First-principles data

With PBE, we obtain for trigonal PtCu [P3m1] a density of states within about 0.2 eV of the Fermi energy of 0.541 states/eV per atom.
With PBE+D3(BJ), we obtain for rhombohedral TiSn2Se6 [R-3] (-1.5% biaxial strain in (0001), no Poisson relaxation) a density of states within about 0.2 eV of the Fermi energy of 0.414 states/eV per atom, a strain energy of 4.904 meV atom⁻¹ and an average of the two in-plane principal stresses (tension taken as positive) of -2.075 GPa.
With PBE, we obtain for MoN [P63/mmc] a density of states within about 0.2 eV of the Fermi energy of 0.397 states/eV per atom.
Calculations on La2CoSnO6 [Fm-3m] with r2SCAN yield a density of states within about 0.2 eV of the Fermi energy of 0.603 states/eV per atom, a spin polarization near the Fermi level of -100 % and a largest on-site spin moment of 2.651 μ_B.
Calculations on rhombohedral ZrVC2 [R-3m] (using the TiVC2 cell parameters) with PBEsol yield a density of states within about 0.2 eV of the Fermi energy of 0.375 states/eV per atom and an average v_F of 4.506 10⁵ m/s.
With PW91, we obtain for Fe6CoPt [P4/mmm] (+1.6% biaxial strain in the (100) plane, other dimensions held) a density of states within about 0.2 eV of the Fermi energy of 0.621 states/eV per atom, a spin polarization near the Fermi level of -41.19 % and a largest on-site spin moment of 2.766 μ_B.
Calculations on B1 ZrN (biaxial ε_∥ = +1.5%, (001) plane) with LDA yield a density of states within about 0.2 eV of the Fermi energy of 0.323 states/eV per atom, an average v_F of 10.34 10⁵ m/s, a strain energy of 10.91 meV atom⁻¹ and an average of the two in-plane principal stresses (tension taken as positive) of 9.612 GPa.
With PBE, we obtain for trigonal Pd6SiGe2 [P3] (biaxial ε_∥ = +0.8%, (0001) plane) a density of states within about 0.2 eV of the Fermi energy of 0.223 states/eV per atom and an average of the two in-plane principal stresses (tension taken as positive) of 0.605 GPa.